NbTeSe (R3m) was studied in r2SCAN+rVV10, where its volume per atom equals 24.8 Å3/atom.

Within r2SCAN, intermetallic TiAg2 (P6/mmm) is found to have a volume per atom of 16.9 Å3/atom.